Calculated properties

Calculations on NiRh3La2As4 (P-4m2, No. 115) with DFT-r2SCAN yield a lattice parameter a of 4.347 Å and a c of 9.730 Å.
Calculations on the V_O× defect in a sheet of Pb2CaO2Cl2 (35-atom host supercell) with r²SCAN+rVV10 yield a VBM depth below vacuum of 4.81 eV.